{"formula": "cadmium iodide", "sg": "R3̄m, #166", "xc": "HSE06", "calculated energy band gap [eV]": 3.1, "measured": "CdI2 (phase not stated): band gap 3.1 eV (bulk)"}